According to DFT-PBE, rhombohedral cadmium scandium indium oxide CdScInO4 (space group R3m) (under uniaxial strain of +3% in the [0001] direction) has an atomic volume of 14.4 Å³/atom. According to DFT-PBE, In3NSb2 (space group P3m1) has a DOS near EF (about ±0.2 eV) of 0.260 states/eV per atom. According to PET-OMat-S (machine-learned potential), rhombohedral Si5C4Ge (space group R3m) (under 4 GPa) has an atomic volume of 12.2 Å³/atom. In experiments on unstrained MoN (phase not stated), the density is 9180 kg/m³. According to DFT-PBE, NiAs-type molybdenum mononitride (space group P63/mmc) (biaxially strained by -2.25% in the (11-20) plane) has a cell length a of 2.827 angstrom, a c of 5.557 angstrom, a D_calc of 9.312 g/cm³, a ⟨dNN⟩ of 2.151 angstrom, a distance from molybdenum to the closest atom in its first coordination shell of 2.151 angstrom and a longest center-to-vertex distance in the Mo coordination polyhedron of 2.159 angstrom. According to DFT-PBEsol, orthorhombic titanium molybdenum silicide Ti3MoSi8 (space group C222) (biaxially strained by -0.5% in the (001) plane) has a cell length a of 4.698 angstrom, a lattice constant b of 8.118 angstrom, a c of 8.503 angstrom, a D_calc of 4.755 g/cm³, a ⟨dNN⟩ of 2.508 angstrom and a distance from silicon to the closest atom in its first coordination shell of 2.495 angstrom. At the DFT-PBEsol level, trigonal Pt-Cu-Al compound PtCuAl2 (space group P3m1) shows a D_calc of 8.971 g/cm³, a ⟨dNN⟩ of 2.532 angstrom, a cell length a of 2.852 angstrom, a c of 8.212 angstrom and a mean distance between the platinum site and the 12 closest atoms of 2.732 angstrom. According to PET-OMat-S (machine-learned potential), In3Ga3WO12 (space group R3) (-2% biaxial strain in the (0001) plane) has an E(ε) − E(0) of 4.636 meV per atom and a mean biaxial stress (tension positive) of -3.251 GPa. At the PET-MAD-S 1.6 (machine-learned potential) level, rhombohedral scandium yttrium aluminum oxide ScYAl2O6 (space group R32) (under 4.5 GPa) shows an atomic volume of 9.6 Å³/atom. According to SevenNet-l3i5 (machine-learned potential), trigonal Al3N2Sb (space group P3m1) has an atomic volume of 15.7 Å³/atom. At the PET-OMat-S (machine-learned potential) level, hexagonal Ta-Fe-Ga compound Ta2Fe3Ga (space group P63/mmc) shows an atomic volume of 13.6 Å³/atom. According to PET-OMat-S (machine-learned potential), monoclinic Be-Pd-Zn-Al compound Be2PdZnAl2 (space group Pm) has an atomic volume of 14.5 Å³/atom. According to DFT-HSE06, ScGaAl2N4 (space group Pm) (-1.6% biaxial strain in the (001) plane) has a theoretical lowest direct bandgap of 4.573 eV.